Q: What does PBEsol give for L10 FeNi (P4/mmm) (+3% strain along the [100] axis, no transverse cell relaxation) (remark: without LO-TO splitting)?
A: The highest zone-center phonon is 287 cm⁻¹.